1. KGaTe2 in I4/mcm: DD-r²SCANH with spin-orbit coupling computed band-gap energy 1.50 eV
2. W3Se4S2 in Cmcm: HSE06+D3 computed band-gap energy 1.11 eV
3. CaPbMgTeO6 in P2_1: HSE06 hybrid DFT computed band-gap energy 4.22 eV
4. Ru2Nb3O10 in P4_2/mnm: r²SCANh computed band-gap energy 0.70 eV
5. Lu8O11 in Cc: DFT (PBEsol) computed band-gap energy 1.23 eV
6. TlIn3Ga4N8 in P-4: HSE06 hybrid DFT computed band-gap energy 1.19 eV
7. chalcopyrite AgGaS2 in I-42d: HSE06 hybrid DFT computed band-gap energy 2.29 eV; vs expt.: band gap = 2.68 eV (chalcopyrite)
8. lutetium oxyselenide in P-3m1: r2SCAN meta-GGA computed band-gap energy 2.51 eV
9. GeTeSe in Cc: HSE06 hybrid DFT computed band-gap energy 1.49 eV
10. SrLaAsS in R3m: G0W0 with spin-orbit coupling computed band-gap energy 1.40 eV
11. LuAgCu3In3Si4S16 in P-4: HSE06 hybrid DFT computed band-gap energy 2.81 eV
12. lithium antimonate in Pnna: HSE06 hybrid DFT computed band-gap energy 4.28 eV
13. lanthanum antimonide in P6_3/mmc: r²SCAN+rVV10 computed band-gap energy 0.12 eV; vs expt.: LaSb (NaCl type, Fm-3m): band gap = 0 eV (a metal, no gap)
14. Ca3SnO in P63/mmc: QSGW computed band-gap energy 1.09 eV
15. Sr3Lu2Si3O12 in Ia-3d: HSE06 hybrid DFT computed band-gap energy 5.22 eV
16. Na3AgMg4(PO4)4·4H2O in P1, start: r²SCAN: GW (G0W0 from r²SCAN) computed band-gap energy 6.69 eV
17. GePH4Cl3 in R3m: HSE06 hybrid DFT computed band-gap energy 2.64 eV
18. BiScO4 in P-1: HSE06 hybrid DFT computed band-gap energy 2.13 eV
19. La2BC in P2_1/m: r2SCAN meta-GGA computed band-gap energy 0.00 eV
20. CuAsO3 in R-3: HSE06 hybrid DFT computed band-gap energy 0.83 eV
21. Na2Zn5S6 in P-4m2: r²SCAN+rVV10 computed band-gap energy 2.50 eV
22. WSiO5 in C2/c: HSE06 hybrid DFT computed band-gap energy 3.88 eV
23. Ga2Si2O7 in C2/m: DD-r²SCANH with spin-orbit coupling computed band-gap energy 7.52 eV
24. CaAs in P-62m: HSE06 hybrid DFT computed band-gap energy 0.40 eV